{"compound": "tetragonal CoRu₇", "space_group": "#123", "system": "+0.8% strain applied along the [001] axis", "method": "GFN1-xTB (tight binding)", "volume [Å³/atom]": 14}
{"compound": "tetragonal Al₃CdNi₁₂", "space_group": "#123", "method": "PET-OMat-S (machine-learned potential)", "formation energy [eV/atom]": -0.3}
{"compound": "monoclinic MoSi₄Ti", "space_group": "#13", "method": "DFT-PBEsol", "volume [Å³/atom]": 14}
{"compound": "hexagonal CTi", "space_group": "#194", "system": "-1% equibiaxial strain in (10-10)", "method": "DFT-PBEsol", "density of states within about 0.2 eV of the Fermi level [states/eV per atom]": 0.123, "energy relative to the unstrained cell [meV/atom]": 2.573, "mean in-plane stress, positive in tension [GPa]": -3.470}
{"compound": "SnPtS4", "space_group": "P3m1", "system": "-2.4% uniaxial strain along [11-20], other dimensions held", "method": "PET-OMat-S+D3(BJ) (machine-learned potential)", "energy relative to the unstrained cell [meV/atom]": 5.875, "uniaxial stress, positive in tension [GPa]": -3.926}
{"compound": "tetragonal O₃W", "space_group": "#129", "method": "DFT-PBE", "remark": "doubtful", "elastic constant C33 [GPa]": 164.8}
{"compound": "orthorhombic AlCu₂InO₄", "space_group": "#44", "method": "DFT (LDA)", "remark": "doubtful: it includes the strain energy of another functional's geometry", "formation energy [eV/atom]": -1.7}
{"compound": "Sn3Si5", "space_group": "P-43m", "method": "GFN1-xTB (tight binding)", "volume [Å³/atom]": 26}